First-principles data

Within r2SCAN meta-GGA, CrAs2 (chromium diarsenide) (Pnnm) is found to have a dNN(As–As) of 2.44 Å and a nearest-neighbour bond length d(Cr–As) of 2.50 Å.
Na2SrZnAs2 (Pmc21) was studied in r2SCAN meta-GGA, where its nearest-neighbour bond length d(Zn–As) equals 2.58 Å, its nearest-neighbour bond length d(Na–As) equals 2.86 Å and its nearest-neighbour bond length d(Sr–As) equals 3.08 Å.